Calculated properties

Compound; Symmetry; Method; Result
Ti3PtC; Cmcm; DFT-r2SCAN; "unscreened plasma energy of free electrons 3.00 eV; least unscreened plasma energy over polarisations 1.76 eV; lowest plasmon 14.58 eV; plasmonic quality −ε1/ε2 at 633 nm 0.05; sunlight absorbed by an opaque piece 43 %; daylight through a 10 nm film 27 %"
Ti3TaGa2N2; P3m1; DFT-r2SCAN; "permittivity at 633 nm (ε1) 6.2; permittivity at 633 nm (ε2) 22"
delafossite AgFeO2; R-3m; r²SCAN+U; mean spins with what they induce (Fe) 5 μB
Sr6SnGe2; Immm; DFT-r2SCAN; "plasma frequency 1.99 eV; rms Fermi velocity 6.15 ×10⁵ m/s; resistivity times mean free path 84.2 ×10⁻¹⁶ Ω m²; lowest plasma frequency 0.82 eV; highest plasma frequency 3.18 eV; resistivity times mean free path along best axis 37.8 ×10⁻¹⁶ Ω m²"
La3ZrZn4; P4/mmm; DFT-r2SCAN; formation energy -0.28 eV per atom
MgPd5Se; P4/mmm; DFT-r2SCAN; "interband ε2 (3 eV) 12; interband ε2 (5 eV) 5.1"
Mg6AgIn3; P21/m; DFT-r2SCAN; "plasma frequency 6.09 eV; rms Fermi velocity 9.29 ×10⁵ m/s; resistivity times mean free path 13.0 ×10⁻¹⁶ Ω m²; lowest plasma frequency 5.45 eV; highest plasma frequency 6.80 eV; resistivity times mean free path along best axis 11.0 ×10⁻¹⁶ Ω m²"
Zr4GaSb; P4/mcc; DFT-r2SCAN; "field gradient Vzz (Zr) 3.47 ×10²¹ V/m²; field gradient's asymmetry (Zr) 0.46; quadrupole coupling size (Zr) 14.8 MHz; highest NQR line (Zr) 4.27 MHz; field gradient Vzz (Ga) 7.19 ×10²¹ V/m²; field gradient's asymmetry (Ga) 0.00"
SrBOF3; P21/c; DFT-r2SCAN; "gap slope with pressure 198 meV/GPa; calculated gap slope with log volume -9.72 eV; calculated least direct gap slope with log volume -11.2 eV; hydrostatic bulk modulus 49.0 GPa"
CaLa2Ir2; P4/mbm; DFT-r2SCAN; resistivity times mean free path along worst axis 53.0 ×10⁻¹⁶ Ω m²
NdPdP; P63/mmc; DFT-r2SCAN; resistivity times mean free path along worst axis 79.3 ×10⁻¹⁶ Ω m²
Y2Mg3Zn3; R3m; DFT-r2SCAN; "reflectance (450 nm) 57 %; reflectance (550 nm) 52 %; reflectance (633 nm) 45 %; reflectance (650 nm) 46 %"
dravite (NaMg3Al6Si6O18(BO3)3(OH)4); -; DFT-r2SCAN; "field gradient Vzz (Na) 0.38 ×10²¹ V/m²; field gradient's asymmetry (Na) 0.00; quadrupole coupling size (Na) 0.965 MHz; highest NQR line (Na) 0.483 MHz; field gradient Vzz (Mg) 1.25 ×10²¹ V/m²; field gradient's asymmetry (Mg) 0.15"
HfRhIrIn; I-4m2; DFT-r2SCAN; "states at the Fermi level per eV per atom of its element (Hf 5d) 0.26; states at the Fermi level per eV per atom of its element (Rh 4d) 0.23; states at the Fermi level per eV per atom of its element (Ir 5d) 0.18; states at the Fermi level per eV per atom of its element (In 5s) 0.019; states at the Fermi level per eV per atom of its element (In 5p) 0.15"
La2AgSn3; Fmmm; DFT-r2SCAN; "interband ε2 (3 eV) 15; interband ε2 (5 eV) 7.5"
BaZrAs2; R-3m; r²SCAN+rVV10; resistivity times mean free path along worst axis 85.5 ×10⁻¹⁶ Ω m²